Formula, System, Functional, O-H distance in the transition state (breaking bond) [Å], Magnitude of the transition state's imaginary frequency (rigid slab) [cm-1], Net Bader charge on the adsorbate in the transition state [e], Zero-point correction to the forward barrier [eV]
"loss of one H atom from adsorbed H2O to the Rh(211) surface, leaving OH* and H*, at a CH2CHCH2 precoverage of 2.8 per nm²", periodic surface cell of 1.07 square nanometres, rev-vdW-DF2, 1.58, 459, -0.31, -0.18
the reaction H2O* → OH* + H* on Mo(321) precovered with 1.2 PhEt per nm², "1.67 nm² cell, PhEt: ethylbenzene", rev-vdW-DF2, 1.26, 1379, -0.42, -0.20